Formula & Symmetry & System & Method & Result \\
\hline
As2 Hf1 & Pnma & (102) face & DFT-r2SCAN & specific surface energy 1.09 J/m² \\
Ga2SiI8 & C2/m & - & r2SCAN+rVV10 & magnetic moment 0.00 μ_B/atom \\
NbCoRu & P63/mmc & - & DFT-r2SCAN & shear elastic modulus 109 GPa; Young's modulus 285 GPa \\
Ca5 N6 Si2 & C2/c & - & DFT-HSE06 & theoretical smallest direct gap 3.54 eV; density 3.07 g/cm³; energy above the convex hull of competing phases -34 meV/atom \\
D022-TiGa$_{3}$ & - & - & DFT-PBEsol & formation energy -0.43 eV atom⁻¹ \\
Cd1 In1 P1 Se1 & R3m & start: r²SCAN & G₀W₀@r2SCAN & lowest direct r2SCAN+G0W0 bandgap 1.48 eV; difference between the direct and fundamental band gaps (G0W0 from r2SCAN) 0.00 eV \\
TiIn23Al8P32 & P-42m & - & r2SCANh & theoretical electronic band gap 1.48 eV \\
ordered CdTe$_{0.75}$S$_{0.25}$ & Pmm2 & - & HSE06+D3 & cell volume per atom 31.0 Å^3/atom \\